Simulation summary

free-standing rutile (P42/mnm) TiO₂(110) slab with 6 cation layers, bare 2×1 supercell of 38 Å² with 1 Hf substituting for Ti, dopants at mid-film; one-shot HSE06 on r2SCAN+rVV10 orbitals and geometries (remark: not checked against measurements); solution energy (taking up monoclinic HfO2 and giving off rutile TiO2) 0.504 eV per Hf